First-principles data

| crystal | space group | functional | result |
|---|---|---|---|
| Y4RhSnGe4 | C2/m | r²SCAN | density of states at the Fermi level 0.38 per eV per atom |
| Cs2PuO5 | P4/mmm | r2SCAN shifted to the HSE06 gap + spin-orbit coupling | ordinary refractive index at 589 nm 2.00; refractive index for 589 nm light polarised parallel to the c-axis 2.32 |